Simulation summary

[Pb(H₃SiO₄)₂(H₂O)₂] in water, seesaw, singlet, ligand bound by 2 O, protonated at O ×6; ligand, in any protonation state: silicate by B3LYP-D4/C-PCM with 12 explicit outer waters → average Pb–O bond distance to the ligand 2.323 angstrom, average Pb–O distance to the coordinated water molecules 2.639 angstrom, number of hydrogen bonds donated to outer-sphere water molecules 5, no. of H-bonds accepted from outer H₂O 5